Computed values

At the HSE06+D3 level, C4Cl6 (C2/m) (at 6 GPa) shows a maximum distance from Cl to its first-shell neighbors of 1.750 Å and a relative volume change of -36.94 %.
Measurements on unstrained Bi2Se3 (tetradymite type, R-3m) find a band gap of 0.28 eV. According to PBE0-1/3, guanajuatite (Bi2Se3) (+2.25% shear strain between [010] and [001]) has a calculated E_gap of 2.63 eV.